DFT results

According to r²SCAN on HSE06 geometries, boron at the carbon position (BC) in 4H-carborundum (4H polytype, charge 0, spin 1/2, on the quasi-cubic site of C, about C1 symmetry, nucleus: Si with 3 C at 1.89 to 1.90 Å and 1 B at 1.92 Å, 1.92 Å from the atom with the most spin, mean of 2 alike) has a net spin on the atom (in its Voronoi cell) of 0.000 electrons. According to r²SCAN+rVV10, a free-standing (101) film of 8 cation layers cut from polar orthorhombic (Pca21) HfO2 (polar axis c, 1×2 cell, with 3 × (OH⁻ added on the positive face and H⁺ added on the negative face) per 73 Å² cell) (remark: not checked against measurements) has a mean bond length of O bound to 2 cations (at the polarization's positive face) of 2.05 Å, a mean Bader charge of O bound to 2 cations (at the polarization's positive face) of -1.31 e, a mean bond length of O bound to 3 cations (at the polarization's positive face) of 2.16 Å, a mean Bader charge of O bound to 3 cations (at the polarization's positive face) of -1.31 e, a mean bond length of OH bound to 2 cations (at the polarization's positive face) of 2.23 Å and a mean Bader charge of OH bound to 2 cations (at the polarization's positive face) of -0.70 e. According to transition-state theory on rev-vdW-DF2//r²SCAN+rVV10, the reaction [C2H3O2]* + Ru(EtCp)2 → EtCp* + [C2H3O2]Ru(EtCp) (Ru(EtCp)2 = bis(ethylcyclopentadienyl)ruthenium) at a full inhibitor layer of acetic acid (bound by AcOH + OH* → C2H3O2* + H2O; 3.4 per nm²), less one molecule per cell, on amorphous WO3 with 4.1 OH/nm² (model of the native oxide on W) (1.46 nm² supercell, gas pressure 10 Pa) (remark: not checked against measurements; a higher saddle may lie on the way; an inhibitor lifts off the surface, over an unknown barrier; from a constrained structure, not a true saddle; its electronic state is in doubt; may be too low, as electrons probably enter the slab's coarsely sampled conduction band; one patch of a glass that a learned potential made; with estimated vibrations) has a log10 of the net rate per site in s⁻¹, ignoring competing reactions (150 °C) of -31.3, a log10 of the net rate per site in s⁻¹, ignoring competing reactions (250 °C) of -24.7 and a log10 of the net rate per site in s⁻¹, ignoring competing reactions (350 °C) of -20.2. According to r2SCAN meta-GGA, carbon at the nitrogen position complexed with silicon at the aluminum position (CN–SiAl) in w-aluminium nitride (charge 0, atom: Si with 1 C at 1.78 Å and 3 N at 1.81 Å, part of the defect) has a Bader charge of Si (ground state) of 2.94 e. At the HSE06 on r²SCAN geometries level, an extra Mo atom in borosilicate glass with four B to 15 Si (Fermi level at mid-gap) (remark: not checked against measurements; the glass is a bond-switching model) shows a most stable charge state of 1 e. At the optB88-vdW//rev-vdW-DF2 level, the forward step Al(N(CH3)3)* → Al* + N(CH3)3* on the mixed Al/Ir-terminated IrAl(110) surface (remark: the same calculation in rev-vdW-DF2 missed its lab check) shows an activation barrier from the adsorbed reactant of 1.10 eV. At the CCSD(T)//ωB97X-D3(BJ) level, the gas-phase dissociative ionization e⁻ + PtO(OH) → PtO⁺ + OH + 2 e⁻ (remark: not checked against measurements; some of this molecule's thresholds have a large triples correction; spin-contaminated) shows a thermochemical threshold energy at 0 K of 13.40 eV. At the TASK on r²SCAN geometries level, 3C-SiC (F-43m) containing 1.5×10²¹ cm⁻³ of substitutional Al_C (3.12% of the C sublattice) (regularly spaced neutral dopants, constrained to the pristine r2SCAN cell, no SO coupling) (remark: not checked against measurements) shows a shift on doping of the lowest level into which the conduction band edge splits (minority spin) of -0.098 eV, a spectral weight of the lowest level into which the conduction band edge splits (minority spin) of 29 %, a shift on doping of the second-lowest level into which the conduction band edge splits (minority spin) of 0.100 eV and a spectral weight of the second-lowest level into which the conduction band edge splits (minority spin) of 66 %. According to a collision-limit estimate on r²SCAN-D4//PBE0-D3(BJ) with Lindemann falloff, the gas-phase reaction RuH2(PF3)4 → Ru(PF3)4 + H2 (remark: not checked against measurements) has a log10 of an upper bound on the rate constant in s⁻¹ (300 °C, in 100 Pa of N2) of 2.6. At the harmonic transition-state theory on RPBE//rev-vdW-DF2 level, the reaction CH3CHC* → CH2CHC* + H* on Si-terminated PtSi(011) (axes b < a < c) shows a log10 of the backward rate constant in s⁻¹ (300 °C, per site at unit coverages) of 1.1. At the B2GP-PLYP-D3(BJ)//ωB97X-D3(BJ) level, the gas-phase ion-pair formation e⁻ + SnCl3(NEt2) → SnCl3⁻ + NEt2⁺ (rearranged) + e⁻ (remark: not checked against measurements) shows a thermochemical threshold energy at 0 K of 3.54 eV. According to HSE06 ΔSCF on r²SCAN geometries, an O atom (of a hydroxyl; neighbours Ga at 1.97 Å (which has 4 O), In at 2.24 Å (5 O), Zn at 2.31 Å (5 O); H at 0.966 Å; 0.97 Å from the defect) at interstitial H (charge +1; as a hydroxyl; nearest metals Ga at 2.4 Å, In at 2.6 Å, Zn at 2.8 Å, Ga at 3.2 Å and Zn at 3.3 Å) in amorphous InGaZnO4 with a low mass density of 4.75 g cm⁻³ (remark: a learned potential made the glass; without the cell's charged background, about 0.2 eV higher per unit of positive charge) has a core-level O 1s binding-energy shift (relative to its element's mean in the defect-free film) of 1.92 eV. According to rev-vdW-DF2//r²SCAN+rVV10, the reaction O-H* + Ru(C6H6)(chd) → O-Ru(C6H6)(chd·H)* (Ru(C6H6)(chd) = (benzene)(1,3-cyclohexadiene)ruthenium) at a full inhibitor layer of (dimethylamino)trimethylsilane (bound by SiMe3(NMe2) + H* → SiC3H9* + C2H7N; 2.8 per nm²), less one molecule per cell, on amorphous SiO2 with 4.1 OH per nm² (1.45 nm² cell) (remark: not checked against measurements; an unconfirmed saddle; one patch of a glass that a learned potential made; the slab has a lower form) has a transition-state energy (relative to the separated reactants) of 0.89 eV, an activation barrier (from the adsorbed state) of 1.48 eV and a shift of the transition-state energy by the inhibitor (inhibited less uninhibited surface, each at its best site) of 1.12 eV. At the HISS level, osmium at the gallium position (OsGa) in alpha-gallium(III) nitride (net spin moment: 1 μB for charge +2, 0 μB for charge +1) (remark: from an extrapolated curve; such barriers missed their lab check, and real ones can be far lower) shows a classical capture barrier from the configuration-coordinate curves (hole capture at charge +1) of 0.21 eV. At the HSE06 hybrid DFT level, Ag on Hf's site in HfZrO4 (Pc) (an ordered alloy, in its lowest form at each charge) (remark: not checked against measurements) shows a lowest principal value of the elastic dipole (positive if it expands the crystal) (charge -3, Fermi level at the valence band top) of 10.7 eV, a middle principal value of the elastic dipole (positive if it expands the crystal) (charge -3, Fermi level at the valence band top) of 20.9 eV and a highest principal value of the elastic dipole (positive if it expands the crystal) (charge -3, Fermi level at the valence band top) of 23.5 eV. According to scalar-relativistic ωB97M-V, a neutral Cr atom interacting with a neutral Hf atom in vacuum (collision: head-on, energy: CM frame, electronic state: lowest found) (remark: not checked against measurements; lacks spin-orbit coupling, which matters here) has a distance of closest approach (at 1 eV) of 1.809 Å, a distance of closest approach (at 3 eV) of 1.667 Å, a distance of closest approach (at 10 eV) of 1.468 Å, a distance of closest approach (at 30 eV) of 1.267 Å and a distance of closest approach (at 100 eV) of 1.036 Å. At the r²SCAN ΔSCF on r²SCAN+rVV10 geometries level, a surface Si atom (bonded to Cl and 2 Si, and to C of the adsorbate; 1.8 Å below the adsorbate-free surface's top heavy atom; one of 2 alike) beside reacted C2H4 (inserted into a surface Si-Si bond) on silicon (100) surface in the 2×1 reconstruction with one chlorine atom bonded to each dimer atom (coverage 0.85 × 10¹⁴ cm⁻²) (remark: other products may be lower) shows a core-level Si 2p3/2 binding energy (from the vacuum level of the adsorbate-free surface, calibrated to one measured line) of 105.85 eV, a core-level Si 2p3/2 binding-energy shift (relative to the substrate's own line) of 0.92 eV, an initial-state part of the Si 2p3/2 shift (relative to the substrate's own line) of 0.46 eV and a final-state (screening) part of the Si 2p3/2 shift (relative to the substrate's own line) of 0.46 eV. At the rev-vdW-DF2 level, the surface reaction c-C6(ads) → chain-C6(ads) on TaSi2(10-12) with Si termination (chain-C6: a chain of bare carbon atoms, ring-C6: a ring of bare carbon atoms) (remark: the surface itself rearranges) shows a C-C distance in the transition state (breaking bond) of 2.06 Å, a magnitude of the transition state's imaginary frequency (rigid slab) of 384 cm-1, a net Bader charge on the adsorbate in the transition state of -4.16 e and a zero-point correction to the forward barrier of -0.07 eV. According to LAK on r²SCAN geometries, a Ga atom (bonded to 4 O; 3.43 Å from the defect) at interstitial H (charge -1; as H on metal; nearest metals In at 1.8 Å, In at 2.6 Å, In at 3.2 Å, In at 3.4 Å and Ga at 3.4 Å) in amorphous mixed oxide of indium, gallium and zinc in the atomic proportions 1:2:1 (remark: such values missed their lab check; a learned potential made the glass; usually not the lowest form at this charge) has a quadrupole coupling C_Q of ⁷¹Ga of -13.9 MHz. According to CCSD(T)//PBE0-D3(BJ), the gas-phase reaction Rh(Me-amd)(cod) → Rh(cod) + Me-amd (Me-amd: N,N'-dimethylacetamidinato, cod: 1,5-cyclooctadiene) (remark: not checked against measurements; the program warned about an electronic state) has a bond dissociation enthalpy at 298 K of 415.2 kJ/mol. At the r²SCAN+rVV10 level, a surface Zr atom (bonded to 6 O, and to F of the adsorbate; 0.8 Å below the adsorbate-free surface's top heavy atom; one of 2 alike) beside reacted hexafluorobutadiene (split into C4F4 (on O and Zr) and 2 × F (on Zr)) on clean monoclinic ZrO2(-111) surface (coverage 0.75 × 10¹⁴ cm⁻²) (remark: other products may be lower) shows a shortest bond length Zr-O of 2.11 Å, a longest bond length Zr-O of 2.44 Å and a bond length Zr-F (to the adsorbate) of 1.94 Å. At the ωB97M-V//ωB97X-D3(BJ) level, SiHCl⁻ formation by electron attachment to gas-phase SiHFCl with loss of a neutral fluorine atom (remark: not checked against measurements) shows a thermochemical threshold energy at 0 K of 3.93 eV. According to r²SCAN+rVV10//rev-vdW-DF2, AlBr2Cl* → AlBr2* + Cl* on the Al-terminated Al3Ti(110) surface (remark: the same calculation in rev-vdW-DF2 missed its lab check) has an activation barrier from the adsorbed reactant of 0.23 eV and an energy of the transition state relative to the gas-phase reactant of -2.00 eV. According to PBE0-D3(BJ)/SMD//B3LYP-D4 with no outer waters, the aqueous conversion of [GaCl2(OH)(H2O)2] (trigonal bipyramidal, singlet) to [GaCl2(OH)(H2O)] (tetrahedral, singlet) (liquid water as the balancing species) (remark: not checked against measurements) has a standard Gibbs energy change at 25 °C of -11.6 kJ/mol. According to LAK on r²SCAN geometries, a Ga atom (bonded to 4 O; 2.82 Å from the defect) at interstitial H (charge +1; as a hydroxyl; nearest metals In at 2.4 Å, Ga at 2.5 Å, Ga at 2.6 Å, Ga at 2.8 Å and Ga at 3.0 Å) in amorphous mixed oxide of indium, gallium and zinc in the atomic proportions 1:4:1 (remark: such values missed their lab check; a learned potential made the glass) has a quadrupole coupling C_Q of ⁷¹Ga of -17.5 MHz. At the r²SCAN+rVV10//rev-vdW-DF2 level, the reaction Ti(CH3CH(CH3)O)(NH2)* → Ti(CH3CH(CH3)OH)(NH)* on N/Ti-terminated TiN(100) (remark: the same calculation in rev-vdW-DF2 missed its lab check) shows an activation barrier from the adsorbed reactant of 2.59 eV. According to vdW-DF2, benzaldehyde adsorbed on bare θ-TaN(0001), ending in Ta (1.12 intact molecules per nm²) (remark: the surface is metastable, as it has a lower form) has a shortest bond from adsorbate O to surface Ta of 2.01 Å. According to a mean-field microkinetic model on r²SCAN+rVV10//rev-vdW-DF2 (worse than guessing on published processes), thermal ALD of Ir on Ir(211) from Ir(C2H4)2Cp, then O2 (doses: 10 Pa for 2 s then 100 Pa for 10 s, with 5 s purges) (remark: this model missed its lab check; every site acts as a step edge in the model; the precursor already loosens a ligand as it lands; the model has no sink for the precursor's carbon, so any that stays limits growth; no sign that the precursor is stable) has a highest temperature of the ALD window (scanned from 50 to 400 °C) of 400 °C. According to r²SCAN+rVV10, MoCl5 adsorbed on a full inhibitor layer of hexafluoroacetylacetone (enol) (bound by Hhfac → C5HO2F6* + ½ H2; 2.6 per nm²) on bare Mo(110) (1.54 nm² cell) (remark: the adsorbed precursor has a lower state, perhaps behind a barrier) has a shortest distance from the molecule's Cl to an inhibitor's F of 3.13 Å, a height of the precursor's Mo above the undisturbed layer's top heavy atom of 1.9 Å and a net Bader charge of the adsorbed molecule of -0.27 e. According to PBE0-D3(BJ)//ωB97X-D3(BJ), the dissociative (e,2e) reaction of gas-phase BBrI2 leading to neutral BBrI and the I⁺ ion (remark: not checked against measurements) has a thermochemical threshold energy at 0 K of 13.72 eV. According to rev-vdW-DF2//r²SCAN+rVV10, bis(ethylcyclopentadienyl)ruthenium adsorbed on a full inhibitor layer of pivalic acid (bound by tBuCOOH + NH2* → C5H9O2* + NH3; 3.4 per nm²), less one molecule per cell, on amorphous Si3N4 with surface densities of 4.3 NH2 and 4.3 NH per nm² (cell footprint 1.16 nm²) (remark: not checked against measurements; one patch of a glass that a learned potential made; the slab has a lower form) has a molecular adsorption energy (negative if bound) of -0.74 eV. According to r2SCAN meta-GGA, carbon at the aluminum position complexed with chlorine at the oxygen position (CAl–ClO) in alpha-aluminium oxide (R-3c, No. 167) (charge +2, C1 symmetry, local vibrational mode: the highest of 3, mainly a stretch of O-C) (remark: its lab check passed, but had no case like this) has a harmonic wavenumber of 1466 cm-1, a harmonic wavenumber (¹³C in place of ¹²C at the defect's C) of 1423 cm-1 and a harmonic wavenumber (¹⁸O in place of ¹⁶O at an O 1.29 Å from the defect's C) of 1452 cm-1.